Q: What does our DFT code (PBEsol) give for TiN: the TiN(001) surface with 3 Al added and 1 N removed, structure be9cb3?
A: The E_rel (start = 0) is 1.70 eV.

Task: estimate the VASP (PBEsol with hybrid band edges) result for GaP, doped with 10^18.5 cm⁻³ Be, grown at 1000 °C with anion share 0.6.
Answer: log10 of the p-type carrier density in 1/cm³ 18.40, acceptor level above the valence band maximum 0.0392 eV and supersaturation Δμ -0.457 eV